Calculated properties

Task: estimate the r²SCAN result for Os2Eu3O10 (C2/m).
Answer: Eu 5d partial density of states at the Fermi level per eV per Eu atom 0.065, Eu 4f partial density of states at the Fermi level per eV per Eu atom 2.98, Os 5d partial density of states at the Fermi level per eV per Os atom 0.46 and O 2p partial density of states at the Fermi level per eV per O atom 0.12

Q: What does r²SCAN give for Fe2NbSc (P4/mmm)?
A: The Sc 3d partial density of states at the Fermi level per eV per Sc atom is 0.24, the Nb 4d partial density of states at the Fermi level per eV per Nb atom is 0.22 and the Fe 3d partial density of states at the Fermi level per eV per Fe atom is 0.25.

Task: estimate the r²SCAN result for AlLa8 (I4/mmm).
Answer: La 5d partial density of states at the Fermi level per eV per La atom 1.11, La 4f partial density of states at the Fermi level per eV per La atom 0.14 and Al 3p partial density of states at the Fermi level per eV per Al atom 0.44

Task: estimate the r²SCAN result for Sn4Al (P2/c).
Answer: Al 3p partial density of states at the Fermi level per eV per Al atom 0.18, Sn 5s partial density of states at the Fermi level per eV per Sn atom 0.082 and Sn 5p partial density of states at the Fermi level per eV per Sn atom 0.41

Task: estimate the r²SCAN result for Zn11NiBa (C2/m).
Answer: Ba 5d partial density of states at the Fermi level per eV per Ba atom 1.25, Ni 3d partial density of states at the Fermi level per eV per Ni atom 0.89 and Zn 3d partial density of states at the Fermi level per eV per Zn atom 0.009

Task: estimate the r²SCAN result for Ni2BaSi (Pmmn).
Answer: Ba 5d partial density of states at the Fermi level per eV per Ba atom 0.39, Ni 3d partial density of states at the Fermi level per eV per Ni atom 0.36 and Si 3p partial density of states at the Fermi level per eV per Si atom 0.26

Task: estimate the r²SCAN result for Pd8AgAs2 (Cm).
Answer: Pd 4d partial density of states at the Fermi level per eV per Pd atom 0.34, Ag 4d partial density of states at the Fermi level per eV per Ag atom 0.090, As 4s partial density of states at the Fermi level per eV per As atom 0.097 and As 4p partial density of states at the Fermi level per eV per As atom 0.42

Task: estimate the r²SCAN result for Ga3InIr2Ca2 (Cm).
Answer: Ca 3d partial density of states at the Fermi level per eV per Ca atom 0.30, Ir 5d partial density of states at the Fermi level per eV per Ir atom 0.47, In 5s partial density of states at the Fermi level per eV per In atom 0.058, In 5p partial density of states at the Fermi level per eV per In atom 0.47, Ga 4s partial density of states at the Fermi level per eV per Ga atom 0.053 and Ga 4p partial density of states at the Fermi level per eV per Ga atom 0.46

Q: What does r²SCAN give for In2Sr3Si2 (Immm)?
A: The Sr 4d partial density of states at the Fermi level per eV per Sr atom is 0.31, the In 5s partial density of states at the Fermi level per eV per In atom is 0.032, the In 5p partial density of states at the Fermi level per eV per In atom is 0.21 and the Si 3p partial density of states at the Fermi level per eV per Si atom is 0.16.

Q: What does r²SCAN+rVV10 give for AgBa2Sb (Amm2)?
A: The Ba 5d partial density of states at the Fermi level per eV per Ba atom is 0.071, the Ag 4d partial density of states at the Fermi level per eV per Ag atom is 0.004, the Sb 5s partial density of states at the Fermi level per eV per Sb atom is 0.002 and the Sb 5p partial density of states at the Fermi level per eV per Sb atom is 0.043.

Task: estimate the r²SCAN result for Ta2Tl2O7 (Fd-3m).
Answer: Tl 6s partial density of states at the Fermi level per eV per Tl atom 0.10, Tl 6p partial density of states at the Fermi level per eV per Tl atom 0.001, Ta 5d partial density of states at the Fermi level per eV per Ta atom 0.010 and O 2p partial density of states at the Fermi level per eV per O atom 0.025

Task: estimate the r²SCAN result for TiZrHf2N4 (P2/m).
Answer: Hf 5d partial density of states at the Fermi level per eV per Hf atom 0.33, Zr 4d partial density of states at the Fermi level per eV per Zr atom 0.49, Ti 3d partial density of states at the Fermi level per eV per Ti atom 1.17 and N 2p partial density of states at the Fermi level per eV per N atom 0.10

Q: What does r²SCAN give for OsPuB2 (Pnma)?
A: The Pu 6d partial density of states at the Fermi level per eV per Pu atom is 0.26, the Pu 5f partial density of states at the Fermi level per eV per Pu atom is 0.93, the Os 5d partial density of states at the Fermi level per eV per Os atom is 0.30 and the B 2p partial density of states at the Fermi level per eV per B atom is 0.075.

Q: What does r²SCAN give for Sc2Zn5In (Cmcm)?
A: The Sc 3d partial density of states at the Fermi level per eV per Sc atom is 1.13, the Zn 3d partial density of states at the Fermi level per eV per Zn atom is 0.009, the In 5s partial density of states at the Fermi level per eV per In atom is 0.009 and the In 5p partial density of states at the Fermi level per eV per In atom is 0.51.

Task: estimate the r²SCAN result for Os2Sc (P63/mmc).
Answer: Sc 3d partial density of states at the Fermi level per eV per Sc atom 0.48 and Os 5d partial density of states at the Fermi level per eV per Os atom 0.96

Q: What does r²SCAN give for AlAuCu14 (Amm2)?
A: The Cu 3d partial density of states at the Fermi level per eV per Cu atom is 0.096, the Au 5d partial density of states at the Fermi level per eV per Au atom is 0.091 and the Al 3p partial density of states at the Fermi level per eV per Al atom is 0.49.

Task: estimate the r²SCAN result for Ir3AuZn4 (I4/mmm).
Answer: Ir 5d partial density of states at the Fermi level per eV per Ir atom 0.62, Au 5d partial density of states at the Fermi level per eV per Au atom 0.12 and Zn 3d partial density of states at the Fermi level per eV per Zn atom 0.017

Q: What does r²SCAN give for Au5Ag5Pd2 (C2/m)?
A: The Pd 4d partial density of states at the Fermi level per eV per Pd atom is 0.26, the Ag 4d partial density of states at the Fermi level per eV per Ag atom is 0.047 and the Au 5d partial density of states at the Fermi level per eV per Au atom is 0.068.

Task: estimate the r²SCAN result for AuCu2Y6 (Immm).
Answer: Y 4d partial density of states at the Fermi level per eV per Y atom 0.88, Cu 3d partial density of states at the Fermi level per eV per Cu atom 0.070 and Au 5d partial density of states at the Fermi level per eV per Au atom 0.10

Q: What does r²SCAN give for Sr3Au6Sn5 (Pmmn)?
A: The Sr 4d partial density of states at the Fermi level per eV per Sr atom is 0.39, the Au 5d partial density of states at the Fermi level per eV per Au atom is 0.094, the Sn 5s partial density of states at the Fermi level per eV per Sn atom is 0.043 and the Sn 5p partial density of states at the Fermi level per eV per Sn atom is 0.49.

Task: estimate the r²SCAN result for La3RhPt2In3 (P-62m).
Answer: La 5d partial density of states at the Fermi level per eV per La atom 0.84, La 4f partial density of states at the Fermi level per eV per La atom 0.12, Rh 4d partial density of states at the Fermi level per eV per Rh atom 0.51, Pt 5d partial density of states at the Fermi level per eV per Pt atom 0.16, In 5s partial density of states at the Fermi level per eV per In atom 0.039 and In 5p partial density of states at the Fermi level per eV per In atom 0.68

Task: estimate the r²SCAN result for Zn4Ag3Ca2 (Fmmm).
Answer: Ca 3d partial density of states at the Fermi level per eV per Ca atom 0.51, Ag 4d partial density of states at the Fermi level per eV per Ag atom 0.043 and Zn 3d partial density of states at the Fermi level per eV per Zn atom 0.006

Q: What does r²SCAN+rVV10 give for Bi2Zn2Ba3Sb2 (C2/m)?
A: The Ba 5d partial density of states at the Fermi level per eV per Ba atom is 0.11, the Zn 3d partial density of states at the Fermi level per eV per Zn atom is 0.006, the Bi 6s partial density of states at the Fermi level per eV per Bi atom is 0.003, the Bi 6p partial density of states at the Fermi level per eV per Bi atom is 0.26, the Sb 5s partial density of states at the Fermi level per eV per Sb atom is 0.015 and the Sb 5p partial density of states at the Fermi level per eV per Sb atom is 0.24.

Q: What does r²SCAN give for InMgSi (P21/m)?
A: The In 5s partial density of states at the Fermi level per eV per In atom is 0.091, the In 5p partial density of states at the Fermi level per eV per In atom is 0.35 and the Si 3p partial density of states at the Fermi level per eV per Si atom is 0.14.

Q: What does r²SCAN give for Rh3HfSc2 (P4/mmm)?
A: The Sc 3d partial density of states at the Fermi level per eV per Sc atom is 0.47, the Hf 5d partial density of states at the Fermi level per eV per Hf atom is 0.58 and the Rh 4d partial density of states at the Fermi level per eV per Rh atom is 0.57.

Q: What does r²SCAN give for Pd6La2BAs (R-3m)?
A: The La 5d partial density of states at the Fermi level per eV per La atom is 0.46, the La 4f partial density of states at the Fermi level per eV per La atom is 0.038, the Pd 4d partial density of states at the Fermi level per eV per Pd atom is 0.14, the B 2p partial density of states at the Fermi level per eV per B atom is 0.26, the As 4s partial density of states at the Fermi level per eV per As atom is 0.016 and the As 4p partial density of states at the Fermi level per eV per As atom is 0.30.

Task: estimate the r²SCAN result for FeMnSc2Ge2C (Cm).
Answer: Sc 3d partial density of states at the Fermi level per eV per Sc atom 0.43, Mn 3d partial density of states at the Fermi level per eV per Mn atom 0.58, Fe 3d partial density of states at the Fermi level per eV per Fe atom 0.51, Ge 4s partial density of states at the Fermi level per eV per Ge atom 0.011, Ge 4p partial density of states at the Fermi level per eV per Ge atom 0.21 and C 2p partial density of states at the Fermi level per eV per C atom 0.14

Q: What does r²SCAN give for Ti4In3Al (P4/mmm)?
A: The Ti 3d partial density of states at the Fermi level per eV per Ti atom is 1.03, the In 5s partial density of states at the Fermi level per eV per In atom is 0.010, the In 5p partial density of states at the Fermi level per eV per In atom is 0.14 and the Al 3p partial density of states at the Fermi level per eV per Al atom is 0.13.

Task: estimate the r²SCAN result for Zn3Pt4ScLa2 (P-4m2).
Answer: La 5d partial density of states at the Fermi level per eV per La atom 0.77, La 4f partial density of states at the Fermi level per eV per La atom 0.10, Sc 3d partial density of states at the Fermi level per eV per Sc atom 0.77, Pt 5d partial density of states at the Fermi level per eV per Pt atom 0.15 and Zn 3d partial density of states at the Fermi level per eV per Zn atom 0.009

Task: estimate the r²SCAN result for TaNi14Sn (P4/mmm).
Answer: Ta 5d partial density of states at the Fermi level per eV per Ta atom 0.51, Ni 3d partial density of states at the Fermi level per eV per Ni atom 1.09, Sn 5s partial density of states at the Fermi level per eV per Sn atom 0.058 and Sn 5p partial density of states at the Fermi level per eV per Sn atom 0.17

Q: What does r²SCAN give for Ir4RhCo3 (Pmma)?
A: The Co 3d partial density of states at the Fermi level per eV per Co atom is 0.98, the Rh 4d partial density of states at the Fermi level per eV per Rh atom is 0.66 and the Ir 5d partial density of states at the Fermi level per eV per Ir atom is 0.85.

Q: What does r²SCAN give for Al3GaCo4 (Pmmm)?
A: The Co 3d partial density of states at the Fermi level per eV per Co atom is 0.27, the Ga 4s partial density of states at the Fermi level per eV per Ga atom is 0.004, the Ga 4p partial density of states at the Fermi level per eV per Ga atom is 0.080 and the Al 3p partial density of states at the Fermi level per eV per Al atom is 0.081.